Computed values

The initial uptake of (2,4-dimethylpentadienyl)(ethylcyclopentadienyl)ruthenium after the inhibitor acetylacetone (enol) (100 Pa; a layer with a one-molecule gap in each cell wherever it stays) on uncovered Ru(0001) compared with a SiOCH surrogate, methylated amorphous SiO$_2$ carrying 2.8 Si-bound CH$_3$ and 1.4 OH per nm² (at 10 Pa precursor) was studied in transition-state theory on optB88-vdW//r2SCAN+rVV10 (no better than guessing on published processes) (remark: r2SCAN+rVV10 missed its lab check on sticking probabilities; first steps on ideal surfaces, not a film's selectivity; one patch of a glass that a learned potential made; the limits are for a further step that takes 1 s or no time; the slab may have a lower form; this approach missed its lab check on selectivity; uptake on Ru(0001) may be too high; uptake on SiOCH may be too low), where its lower limit of the common logarithm of the Ru(0001)-to-SiOCH uptake-rate ratio at 150 °C equals 7.4 and its upper limit of the common logarithm of the uptake rate on Ru(0001) divided by that on SiOCH, 150 °C equals 8.9.